{"compound": "FeCrV2O8", "space_group": "C2/m", "method": "r²SCAN+U", "elastic constant C11 [GPa]": 228, "elastic constant C12 [GPa]": 127, "elastic constant C13 [GPa]": 109, "elastic constant C22 [GPa]": 222, "elastic constant C23 [GPa]": 107, "elastic constant C33 [GPa]": 286}
{"compound": "In2Ga2Sn", "space_group": "P4/mbm", "method": "DFT (r2SCAN)", "ε_2^inter(0.5 eV)": 202, "ε_2^inter(0.75 eV)": 161, "ε_2^inter(1 eV)": 85, "ε_2^inter(1.25 eV)": 58, "ε_2^inter(1.5 eV)": 38, "ε_2^inter(2 eV)": 21}
{"compound": "MnNiP2", "space_group": "Pmc21", "method": "DFT (r2SCAN)", "elastic constant C44 [GPa]": 118, "elastic constant C55 [GPa]": 110, "elastic constant C66 [GPa]": 94.1}
{"compound": "Y6Si2Te3S", "space_group": "C2/m", "method": "r²SCAN+rVV10", "volume-normalised absorption cross-section of a small spherical particle in water over 400–700 nm [μm²/μm³]": 16, "volume-normalised absorption cross-section of a small spherical particle in water over 700–1350 nm [μm²/μm³]": 8.6}
{"compound": "SrRuIrAs2", "space_group": "I-4m2", "method": "DFT (r2SCAN)", "real permittivity ε′ at 633 nm": 5.3, "imaginary part of the dielectric function at 633 nm": 16}
{"compound": "LiCl5", "space_group": "Cm", "method": "r²SCAN+rVV10", "effective electron mass at 2° to the c direction [m_e]": 0.49, "electron m* (∥ b) [m_e]": 6.5, "effective electron mass at 2° to the a* axis [m_e]": 8.3}
{"compound": "Ba3Ga3Ge2", "space_group": "Cmcm", "method": "DFT (r2SCAN)", "number of electrons in occupied 5p states per Ba atom": 6.0, "barium 5p band centre (filled states only, Fermi level at zero) [eV]": -13.96, "number of electrons in occupied 4s states per Ga atom": 1.3, "gallium 4s band centre (filled states only, Fermi level at zero) [eV]": -6.36, "number of electrons in occupied 4p states per Ga atom": 2.5, "gallium 4p band centre (filled states only, Fermi level at zero) [eV]": -2.55}
{"compound": "SnV2O6", "space_group": "P-31m", "method": "DFT (r2SCAN)", "theoretical full band gap of the gapped spin channel [eV]": 2.55}
{"compound": "Na3Cr2TiSe6", "space_group": "C2/m", "method": "hybrid DFT (HSE06)", "theoretical bandgap [eV]": 1.37}
{"compound": "ScAgAl2", "space_group": "Pnma", "method": "DFT (r2SCAN)", "K_0 [GPa]": 95}
{"compound": "hexagonal Eu(OH)3", "method": "DFT (r2SCAN)", "magnetic moment on the europium atom [μB]": 5.98}
{"compound": "C12H8O3", "space_group": "P-1", "method": "r²SCAN+rVV10", "conduction-band density-of-states effective mass [m_e]": 3.1, "conduction band effective density of states N_c at 300 K [per cm³]": 1.4e+20, "energy distance from the lowest conduction band to the next [eV]": 0.19, "m_h [m_e]": 4.0, "DOS effective mass m*_DOS (holes) [m_e]": 7.3, "VB effective density of states at 300 K [per cm³]": 4.9e+20}
{"compound": "PuNiC2", "space_group": "Amm2", "method": "DFT (r2SCAN)", "net magnetization [Bohr magnetons per atom]": 0.00}
{"compound": "RbK2HoV2O8", "space_group": "P-3m1", "method": "r²SCAN shifted to the HSE06 gap", "refractive index extrapolated to infinite wavelength": 1.82, "optical dielectric constant": 3.33, "refractive index at a wavelength of 589 nm": 1.86, "Δn (long-wavelength limit)": 0.065, "birefringence at 589 nm": 0.069, "Abbe number (ν_d)": 30}
{"compound": "C6H20I4N2O2Pb", "space_group": "P21/c", "method": "r²SCAN shifted to the HSE06 gap with spin–orbit coupling", "index of refraction for 589 nm light polarized perpendicular to the bc-plane": 2.23, "refractive index at 589 nm for light polarized along c": 2.48, "refractive index at 589 nm for light polarized along b": 2.49}
{"compound": "Sr3Cu2P4", "space_group": "C2/m", "method": "DFT (r2SCAN)", "E_f [eV/atom]": -0.91}